First-principles data

BaLaNO (Pca21) / optB88-vdW (remark: doubtful: it includes the strain energy of another functional's geometry) / formation enthalpy -2.27 eV per atom
trigonal BeSrAsH (P3m1) / r²SCAN / formation enthalpy -0.87 eV per atom
tetragonal TiRb2Br4Cl2 (I4/mmm) / HSE / formation enthalpy -1.77 eV per atom
monoclinic Nb4Ta4ZrHf3 (Cm) / r²SCAN / formation enthalpy 0.06 eV per atom
monoclinic Cu2AgCa2 (C2/c) / r2SCAN+rVV10 / formation enthalpy -0.13 eV per atom
LaIrIn2 (Cmcm) / r2SCAN+SOC / formation enthalpy -0.69 eV per atom
hexagonal InCuLu (P-62m) / r²SCAN / formation enthalpy -0.47 eV per atom
orthorhombic CoCr5Mn3 (Imm2) / MACE-MPA-0 (machine-learned potential) / formation enthalpy 0.05 eV per atom
HfSn4S2Se8 (P3m1) / vdW-DF2 (remark: doubtful: it includes the strain energy of another functional's geometry) / formation enthalpy -0.41 eV per atom
orthorhombic PtCaGe (Imm2) / SCAN+rVV10 (remark: doubtful: it includes the strain energy of another functional's geometry) / formation enthalpy -1.09 eV per atom
monoclinic Y2OS2 (P21/c) / HSE / formation enthalpy -2.87 eV per atom
trigonal Co3Si2Ge (P-3m1) / WC / formation enthalpy -0.32 eV per atom
tetragonal In3Co (P42/mnm) / GGA-PBEsol / formation enthalpy -0.07 eV per atom
orthorhombic In4PdSr (Cmcm) / GGA-PBEsol / formation enthalpy -0.49 eV per atom
tetragonal Li4Rb4SeSTe2 (I4mm) / vdW-DF-cx / formation enthalpy -1.17 eV per atom
trigonal PtNb3S8 (P-3m1) / r2SCAN+D3(BJ) / formation enthalpy -0.97 eV per atom